| crystal | space group | system | theory | remark | result | measured |
|---|---|---|---|---|---|---|
| orthorhombic S (sulphur) | C2221 | - | GW (G0W0 from r2SCAN) | - | computed smallest direct gap 3.121 eV | - |
| Ti2TaAlIr4Co8 | Fmm2 | - | mBEEF | - | computed E_gap 0.00 eV | - |
| rhombohedral H4MnAs3NS6 | R3 | (0001) biaxial strain, ε_∥ = +2.25%, ε_⊥ = 0 | r2SCAN+rVV10 | - | reciprocal of the direction-averaged inverse hole effective mass 2.068 m_e; max. atomic spin moment m_s 4.446 μ_B; strain energy E_s 4.414 meV per atom; direction-averaged in-plane stress σ_ip (positive for tension) 1.659 GPa | - |
| tetragonal CuGa2SbSe2 | I-4m2 | - | HSE12s | - | computed E_gap 0.42 eV | - |
| monoclinic W2Mo2NbCrC6 | Cm | - | HSE06 | - | average volume per atom 10.1 Å³/atom | - |
| rhombohedral Mg2Cd3S2Te3 | R3m | lattice parameters set to Mg2Zn3S2Te3 values | r2SCAN | - | reciprocal of the direction-averaged inverse hole effective mass 0.357 m_e | - |
| monoclinic Ba2Hg2PBiO | Cm | - | SG4 | doubtful: the cells may differ in a second way, such as a distortion that only some of them made, so their differences needn't come from the stated change | computed E_gap 0.00 eV | - |
| tetragonal V4CrRu3 | P4/mmm | - | PBEsol | - | crystal density 9.066 g/cm3; average distance from each atom to its closest neighbor 2.532 angstrom; a-axis lattice constant 2.933 angstrom; unit cell dimension c 11.90 angstrom; average first-shell bond length around the Ru site 2.699 angstrom | - |
| SrScAgTe3 | P21/m | - | r2SCAN | - | formation energy from the elements -1.32 eV atom⁻¹ | - |
| cubic CSe2 (carbon diselenide) | Pa-3 | - | r2SCAN+rVV10 | - | average volume per atom 29.4 Å³/atom | - |
| tetragonal K2CdH4 | I4/mmm | - | SevenNet-0 (machine-learned potential) | - | formation energy from the elements -0.13 eV atom⁻¹ | - |
| cubic MnCo2Ge | Fm-3m | -1% equibiaxial strain in (111) | PBEsol | - | magnetic moment 1.25 μ_B/atom | unstrained MnCo2Ge (Fm-3m): saturation moment per atom 1.27 μB (magnetisation measurement) |